First-principles data

Formula	Symmetry	Case	Method	Remark	Result	experiment
tetragonal La$_{2}$Ni$_{2}$O$_{5}$	P4$_{2}$/m, #84	-	HISS+SOC	doubtful	hole conductivity effective mass (directional harmonic mean) 6.743 m0	-
monoclinic BiSbSeTe$_{2}$	Cm, #8	-	rev-vdW-DF2	doubtful: the gap is so narrow that the bands may be inverted	hole conductivity effective mass (directional harmonic mean) 0.117 m0	-
Na2MoCl2F4	C2/m	-	DFT-r2SCAN	doubtful	hole conductivity effective mass (directional harmonic mean) 4.393 m0	-
Ag3Bi3ZrS8	R-3m	-	mBEEF	-	hole conductivity effective mass (directional harmonic mean) 0.260 m0	-
trigonal ordered AlP$_{0.25}$As$_{0.75}$	P3m1, #156	-	DFT-r2SCAN	-	hole conductivity effective mass (directional harmonic mean) 0.355 m0	-
trigonal GaB$_{3}$N$_{3}$P	P3m1, #156	-	optPBE-vdW	-	hole conductivity effective mass (directional harmonic mean) 0.374 m0	-
HfGeN2O	Cc	-	DFT-PBEsol	doubtful	hole conductivity effective mass (directional harmonic mean) 2.923 m0	-
BaSr4SnS6	C2/m	-	DFT-r2SCAN	doubtful	hole conductivity effective mass (directional harmonic mean) 1.066 m0	-
Mo3WOs2Te8	P1	-	DFT-HSE06	-	hole conductivity effective mass (directional harmonic mean) 0.465 m0; mixing energy relative to Mo$_{2}$OsTe$_{4}$ and W$_{2}$OsTe$_{4}$ in the P-1 structure -1.921 meV atom⁻¹	-
monoclinic CdBe$_{2}$Se$_{3}$	Cc, #9	-	DFT-HSE06	-	hole conductivity effective mass (directional harmonic mean) 0.435 m0	-
monoclinic SnPtSe$_{4}$	C2/m, #12	isolated sheet, 3-layer stack	optB88-vdW	-	hole conductivity effective mass (directional harmonic mean) 0.407 m0	-
Mg2InPN4	Pmn21	-	r²SCAN+D4	doubtful	hole conductivity effective mass (directional harmonic mean) 1.657 m0	-
monoclinic Ba$_{2}$Ga$_{2}$O$_{5}$	C2/m, #12	-	DFT-HSE06	doubtful	hole conductivity effective mass (directional harmonic mean) 1.331 m0	-
cubic cadmium selenide	F-43m, #216	-	GLLB-SC	-	hole conductivity effective mass (directional harmonic mean) 0.236 m0	CdSe (P63mc): hole mass = 0.6 m_e (density-of-states)
orthorhombic AgPbI$_{3}$	Cmc2$_{1}$, #36	-	r²SCAN+D3(BJ)	-	hole conductivity effective mass (directional harmonic mean) 1.501 m0	-
SrSe3	P-421m	-	mTASK	-	hole conductivity effective mass (directional harmonic mean) 1.427 m0; median optical excitation energy 5.600 eV	-
triclinic In$_{3}$Bi$_{3}$Te$_{2}$Se$_{4}$	P1, #1	-	GAM	-	hole conductivity effective mass (directional harmonic mean) 0.482 m0; G$_{VRH}$ 4.42 GPa; VRH Young's modulus 12.04 GPa; maximum zone-centre vibrational frequency of the computational cell 136.8 cm^-1; Poisson's ratio (Hill) 0.363; longitudinal sound velocity v$_{l}$ (polycrystalline) 1.889 km s⁻¹	-
monoclinic Sn$_{4}$PtS$_{10}$	C2/m, #12	-	rev-vdW-DF2	-	hole conductivity effective mass (directional harmonic mean) 0.697 m0	-
Hf4PdPtNi2Si4	Pm	-	HISS	-	hole conductivity effective mass (directional harmonic mean) 0.476 m0; G$_{VRH}$ 87.44 GPa; VRH Young's modulus 224.2 GPa; maximum zone-centre vibrational frequency of the computational cell 345.7 cm^-1; mixing energy relative to Hf$_{2}$PtNiSi$_{2}$ and Hf$_{2}$PdNiSi$_{2}$ in the R3m structure 0.434 meV atom⁻¹; Poisson's ratio (Hill) 0.282	-
cubic Ba$_{2}$PoMnO$_{6}$	Fm-3m, #225	-	DFT-HSE06	not the ground state	hole conductivity effective mass (directional harmonic mean) 0.135 m0; maximum site-projected spin moment 2.875 Bohr magnetons	-
orthorhombic Br$_{4}$ICl$_{3}$	Imm2, #44	-	r²SCAN+D3(BJ)	doubtful	hole conductivity effective mass (directional harmonic mean) 1.503 m0	-
tetragonal BaSrGe$_{2}$N$_{4}$	I-4, #82	-	LMBJ	-	hole conductivity effective mass (directional harmonic mean) 1.177 m0	-
tetragonal Sr$_{4}$Ag$_{4}$Te$_{3}$SBr$_{4}$	I4mm, #107	-	DFT-PBEsol	-	hole conductivity effective mass (directional harmonic mean) 0.536 m0	-
rhombohedral SiSb$_{2}$Te$_{4}$	R-3m, #166	-	optPBE-vdW	-	hole conductivity effective mass (directional harmonic mean) 0.093 m0; G$_{VRH}$ 18.95 GPa; VRH Young's modulus 46.21 GPa; stiffness matrix element C11 72.03 GPa; stiffness matrix element C12 15.39 GPa	-
monoclinic C$_{3}$N$_{2}$H$_{4}$I	C2/m, #12	isolated sheet, 2-layer stack	r²SCAN+D4	doubtful	hole conductivity effective mass (directional harmonic mean) 8.642 m0	-
monoclinic Na$_{2}$Li$_{2}$ZrS$_{4}$	C2/m, #12	-	DFT-r2SCAN	doubtful	hole conductivity effective mass (directional harmonic mean) 0.834 m0	-
KLiTe	P4/nmm	-	AK13	doubtful	hole conductivity effective mass (directional harmonic mean) 1.253 m0	-
Sn2Si5C	I-4	-	DFT-HSE06	doubtful	hole conductivity effective mass (directional harmonic mean) 0.312 m0	-
triclinic In$_{4}$SiGeS$_{10}$	P1, #1	-	DFT-r2SCAN	doubtful	hole conductivity effective mass (directional harmonic mean) 0.953 m0	-
trigonal PbAl$_{2}$ZrO$_{6}$	P-3m1, #164	-	DFT-r2SCAN	-	hole conductivity effective mass (directional harmonic mean) 1.517 m0	-
TiRuFeGe	F-43m	-	TASK	-	hole conductivity effective mass (directional harmonic mean) 0.210 m0	-
tetragonal KNaTl$_{2}$Cl$_{8}$	I-4, #82	-	TM	doubtful	hole conductivity effective mass (directional harmonic mean) 3.019 m0	-